With LDA, we obtain for Co4GaInY4 (space group P4/m) (remark: doubtful: it includes the strain energy of another functional's geometry) an Y2Co2In–Y2Co2Ga mixing energy (P4/mbm endmembers as reference) of -0.781 meV per atom.